Relaxed structures from a DFT study of Mg on C's site in C (Fd-3m)

They can include metastable forms and reference structures, such as a clean host or a free molecule. Learned potentials proposed many of the starting structures, and made any amorphous part.

A periodic cell (C215Mg, charge -2), relaxed in HSE06:
216
Lattice="0 0 10.6793 0 -10.6793 0 10.6793 0 0" pbc="T T T"
C 0.445 -10.235 0.444
C 4.003 -10.229 0.441
C 7.565 -10.232 0.441
C 2.226 -8.453 0.444
C 5.785 -8.456 0.441
C 9.348 -8.459 0.441
C 0.45 -6.677 0.441
C 4.007 -6.672 0.446
C 7.559 -6.707 0.412
C 2.223 -4.894 0.441
C 5.788 -4.891 0.442
C 9.377 -4.888 0.412
C 0.448 -3.114 0.441
C 3.973 -3.12 0.412
C 7.562 -3.117 0.442
C 2.221 -1.332 0.441
C 5.791 -1.302 0.412
C 9.343 -1.337 0.446
C 3.113 -9.342 1.332
C 6.675 -9.344 1.333
C 10.237 -9.346 1.332
C 1.337 -7.566 1.332
C 4.897 -7.563 1.336
C 8.46 -7.576 1.329
C 3.116 -5.782 1.336
C 6.704 -5.815 1.303
C 10.246 -5.79 1.329
C 1.335 -4.004 1.333
C 4.864 -3.975 1.303
C 8.486 -4.034 1.303
C 3.104 -2.219 1.329
C 6.646 -2.193 1.303
C 10.234 -2.227 1.336
C 1.334 -0.442 1.332
C 4.89 -0.433 1.329
C 8.453 -0.445 1.336
C 7.733 -5.062 2.056
C 5.617 -2.946 2.056
C 2.217 -10.226 2.225
C 5.784 -10.231 2.223
C 9.348 -10.232 2.224
C 0.454 -8.462 2.225
C 4.002 -8.456 2.224
C 7.567 -8.457 2.223
C 2.223 -6.678 2.224
C 5.788 -6.676 2.227
C 9.377 -6.707 2.23
C 0.448 -4.896 2.223
C 4.004 -4.891 2.227
C 2.223 -3.113 2.223
C 9.347 -3.117 2.227
C 0.448 -1.331 2.224
C 3.973 -1.302 2.23
C 7.562 -1.333 2.227
C 1.335 -9.344 3.114
C 4.894 -9.344 3.114
C 8.456 -9.344 3.114
C 3.097 -7.582 3.118
C 6.675 -7.565 3.114
C 10.253 -7.582 3.111
C 1.335 -5.785 3.114
C 4.864 -5.815 3.143
C 8.486 -5.815 3.085
C 3.115 -4.004 3.114
Mg 6.675 -4.004 3.114
C 10.236 -4.004 3.114
C 1.335 -2.223 3.114
C 4.864 -2.193 3.085
C 8.486 -2.193 3.143
C 3.097 -0.426 3.111
C 6.675 -0.444 3.114
C 10.253 -0.426 3.118
C 0.454 -10.226 4.003
C 4.002 -10.232 4.004
C 7.567 -10.231 4.005
C 2.217 -8.462 4.003
C 5.784 -8.457 4.005
C 9.348 -8.456 4.004
C 0.448 -6.678 4.004
C 3.973 -6.707 3.998
C 7.562 -6.676 4.001
C 2.223 -4.896 4.005
C 9.347 -4.891 4.001
C 0.448 -3.113 4.005
C 4.003 -3.117 4.001
C 2.223 -1.331 4.004
C 5.788 -1.333 4.001
C 9.377 -1.302 3.998
C 5.617 -5.062 4.172
C 7.733 -2.946 4.172
C 3.113 -9.346 4.896
C 6.675 -9.344 4.895
C 10.237 -9.342 4.896
C 1.334 -7.566 4.896
C 4.89 -7.576 4.899
C 8.453 -7.563 4.892
C 3.104 -5.79 4.899
C 6.646 -5.815 4.925
C 10.234 -5.782 4.892
C 1.335 -4.004 4.895
C 4.864 -4.034 4.925
C 8.486 -3.975 4.925
C 3.116 -2.227 4.892
C 6.705 -2.193 4.925
C 10.246 -2.219 4.899
C 1.337 -0.442 4.896
C 4.897 -0.445 4.892
C 8.46 -0.433 4.899
C 2.226 -10.235 5.785
C 5.785 -10.232 5.787
C 9.348 -10.229 5.787
C 0.445 -8.453 5.785
C 4.003 -8.459 5.787
C 7.565 -8.456 5.787
C 2.221 -6.677 5.787
C 5.791 -6.707 5.816
C 9.343 -6.672 5.782
C 0.448 -4.894 5.787
C 3.973 -4.888 5.816
C 7.562 -4.891 5.786
C 2.223 -3.114 5.787
C 5.788 -3.117 5.786
C 9.377 -3.12 5.816
C 0.45 -1.332 5.787
C 4.007 -1.337 5.782
C 7.559 -1.302 5.816
C 1.335 -9.344 6.674
C 4.893 -9.346 6.676
C 8.457 -9.342 6.676
C 3.114 -7.565 6.675
C 6.672 -7.582 6.692
C 10.234 -7.563 6.673
C 1.334 -5.786 6.676
C 4.89 -5.79 6.685
C 8.453 -5.782 6.673
C 3.097 -4.008 6.692
C 6.675 -4.004 6.675
C 10.253 -4.001 6.692
C 1.337 -2.223 6.676
C 4.897 -2.227 6.673
C 8.46 -2.219 6.685
C 3.116 -0.446 6.673
C 6.679 -0.426 6.692
C 10.236 -0.443 6.675
C 0.446 -10.233 7.564
C 4.005 -10.235 7.563
C 7.564 -10.226 7.572
C 2.225 -8.455 7.564
C 5.786 -8.462 7.572
C 9.346 -8.453 7.563
C 0.445 -6.675 7.563
C 4.003 -6.677 7.568
C 7.565 -6.678 7.566
C 2.217 -4.894 7.572
C 5.784 -4.896 7.566
C 9.348 -4.894 7.566
C 0.454 -3.115 7.572
C 4.002 -3.114 7.566
C 7.567 -3.113 7.566
C 2.226 -1.334 7.563
C 5.785 -1.331 7.566
C 9.348 -1.332 7.568
C 3.115 -9.344 8.454
C 6.675 -9.344 8.454
C 10.235 -9.344 8.454
C 1.335 -7.565 8.454
C 4.893 -7.566 8.455
C 8.457 -7.566 8.452
C 3.113 -5.786 8.455
C 6.675 -5.785 8.454
C 10.237 -5.786 8.452
C 1.335 -4.004 8.454
C 4.894 -4.004 8.454
C 8.456 -4.004 8.454
C 3.113 -2.223 8.452
C 6.675 -2.223 8.454
C 10.237 -2.223 8.455
C 1.335 -0.444 8.454
C 4.893 -0.442 8.452
C 8.457 -0.442 8.455
C 2.225 -10.233 9.343
C 5.786 -10.226 9.336
C 9.346 -10.235 9.345
C 0.446 -8.455 9.343
C 4.005 -8.453 9.345
C 7.564 -8.462 9.336
C 2.226 -6.675 9.345
C 5.785 -6.678 9.341
C 9.348 -6.677 9.339
C 0.454 -4.894 9.336
C 4.002 -4.894 9.341
C 7.567 -4.896 9.341
C 2.217 -3.115 9.336
C 5.784 -3.113 9.341
C 9.348 -3.114 9.341
C 0.445 -1.334 9.345
C 4.003 -1.332 9.339
C 7.565 -1.331 9.341
C 1.335 -9.344 10.233
C 4.893 -9.342 10.231
C 8.457 -9.346 10.231
C 3.116 -7.563 10.235
C 6.679 -7.582 10.216
C 10.236 -7.565 10.232
C 1.337 -5.786 10.231
C 4.897 -5.782 10.234
C 8.46 -5.79 10.222
C 3.097 -4.001 10.216
C 6.675 -4.004 10.233
C 10.253 -4.008 10.216
C 1.334 -2.223 10.231
C 4.89 -2.219 10.222
C 8.453 -2.227 10.234
C 3.114 -0.443 10.232
C 6.672 -0.426 10.216
C 10.234 -0.446 10.235
